DFT results

| compound | symmetry | case | functional | remark | result |
|---|---|---|---|---|---|
| monoclinic ordered Hf0.5Zr0.5TaTe4 | P2/m, monoclinic | +2.4% uniaxial strain along [010], other dimensions held | LDA | - | D(E) averaged from about 0.4 eV below to about 0.4 eV above E_F 0.486 states/eV per atom |
| trigonal InAl5N5Sb | P3m1, trigonal | -1% biaxial strain in the (0001) plane | r²SCAN | - | D(E) averaged from about 0.4 eV below to about 0.4 eV above E_F 0.111 states/eV per atom; strain-induced change in total energy 2.979 meV atom⁻¹; mean in-plane normal stress in the tension-positive convention -3.452 GPa |
| trigonal zirconium tantalum niobium nitride (ZrTa3Nb4N8) | P3m1, trigonal | at 3 GPa | PBE | - | D(E) averaged from about 0.4 eV below to about 0.4 eV above E_F 0.235 states/eV per atom |
| orthorhombic nickel niobium oxide (NiNbO4) | Immm, orthorhombic | on the lattice of FeNbO4 | PBE+rVV10L | - | D(E) averaged from about 0.4 eV below to about 0.4 eV above E_F 0.423 states/eV per atom; largest local magnetic moment (spin contribution) 0.684 μB |
| WTa3Se4Te4 | P3m1 | +1% uniaxial strain along [0001] | LDA | doubtful | D(E) averaged from about 0.4 eV below to about 0.4 eV above E_F 0.596 states/eV per atom |
| hexagonal CaMnCo10 intermetallic | P6/mmm, hexagonal | - | PBE | - | D(E) averaged from about 0.4 eV below to about 0.4 eV above E_F 1.237 states/eV per atom; spin polarization near E_F -75.82 %; largest local magnetic moment (spin contribution) 3.889 μB |
| trigonal ordered PtS0.75Se1.25 | P3m1, trigonal | P3m1 order with 12% unlike pairs | LDA | - | D(E) averaged from about 0.4 eV below to about 0.4 eV above E_F 0.196 states/eV per atom |
| orthorhombic FeSeO4 | Cmcm, orthorhombic | - | PBEsol | not the ground state | D(E) averaged from about 0.4 eV below to about 0.4 eV above E_F 0.429 states/eV per atom; spin polarization near E_F -78.02 %; largest local magnetic moment (spin contribution) 1.568 μB |
| monoclinic TaNb2CuAl7 intermetallic | Cm, monoclinic | - | PBE | doubtful: the average over energy may be far from the value at the Fermi level itself, and can even change the other way | D(E) averaged from about 0.4 eV below to about 0.4 eV above E_F 0.406 states/eV per atom |
| TaRuCN | P-6 | - | PBEsol | - | D(E) averaged from about 0.4 eV below to about 0.4 eV above E_F 0.609 states/eV per atom |
| trigonal Ru2PtAg intermetallic | P3m1, trigonal | at 12 GPa | LDA | - | D(E) averaged from about 0.4 eV below to about 0.4 eV above E_F 0.636 states/eV per atom |
| monoclinic Hf3Nb4C3N4 | Cm, monoclinic | +0.5% uniaxial strain along [010] | r²SCAN | - | D(E) averaged from about 0.4 eV below to about 0.4 eV above E_F 0.314 states/eV per atom; strain-induced change in total energy 0.358 meV atom⁻¹; axial stress under uniaxial loading (tensile positive) 2.158 GPa |
| orthorhombic CaMgCo2Al8 intermetallic | Cmmm, orthorhombic | +1% biaxial strain in the (001) plane | LDA | - | D(E) averaged from about 0.4 eV below to about 0.4 eV above E_F 0.277 states/eV per atom; strain-induced change in total energy 1.373 meV atom⁻¹; mean in-plane normal stress in the tension-positive convention 1.383 GPa |
| hexagonal chromium niobium sulfide (CrNb3S6) | P6_322, hexagonal | +1.5% biaxial strain in the (10-10) plane | PBEsol | doubtful | D(E) averaged from about 0.4 eV below to about 0.4 eV above E_F 0.260 states/eV per atom; strain-induced change in total energy 4.639 meV atom⁻¹ |
| tetragonal calcium copper phosphide (Ca2Cu6P5) | I4/mmm, tetragonal | -2% biaxial strain in the (001) plane | PBE+D3(BJ) | - | D(E) averaged from about 0.4 eV below to about 0.4 eV above E_F 0.223 states/eV per atom |
| cubic silver manganese fluoride (AgMnF4) | P-43m, cubic | - | PBEsol | doubtful | D(E) averaged from about 0.4 eV below to about 0.4 eV above E_F 0.552 states/eV per atom |
| cubic sodium nickel antimonide (NaNi4Sb12) | Im-3, cubic | - | r²SCAN | - | D(E) averaged from about 0.4 eV below to about 0.4 eV above E_F 0.516 states/eV per atom |
| WSTe | Pm | -3% uniaxial strain along [010], other dimensions held | r2SCAN+D3(BJ) | - | D(E) averaged from about 0.4 eV below to about 0.4 eV above E_F 0.256 states/eV per atom; strain-induced change in total energy 11.07 meV atom⁻¹; axial stress under uniaxial loading (tensile positive) -5.301 GPa |
| NbAl5 | P6322 | - | LAK | doubtful | D(E) averaged from about 0.4 eV below to about 0.4 eV above E_F 0.460 states/eV per atom |
| Fe3TlTe3 | P63/m | +2% uniaxial strain along [0001], other dimensions held | PBEsol | - | D(E) averaged from about 0.4 eV below to about 0.4 eV above E_F 0.651 states/eV per atom; spin polarization near E_F 35.61 %; largest local magnetic moment (spin contribution) 2.082 μB; strain-induced change in total energy 2.419 meV atom⁻¹; axial stress under uniaxial loading (tensile positive) 1.891 GPa |
| cubic Li2AgBi intermetallic | Fm-3m, cubic | - | RPBE | - | D(E) averaged from about 0.4 eV below to about 0.4 eV above E_F 0.229 states/eV per atom |
| monoclinic CoNi2GeSi2 | Pm, monoclinic | - | LAK | - | D(E) averaged from about 0.4 eV below to about 0.4 eV above E_F 0.256 states/eV per atom |
| Au2O3I | R-3m | - | PBEsol | doubtful | D(E) averaged from about 0.4 eV below to about 0.4 eV above E_F 0.743 states/eV per atom |
| violarite (FeNi2S4) | - | -0.5% biaxial strain in the (110) plane | PBE | - | D(E) averaged from about 0.4 eV below to about 0.4 eV above E_F 0.541 states/eV per atom |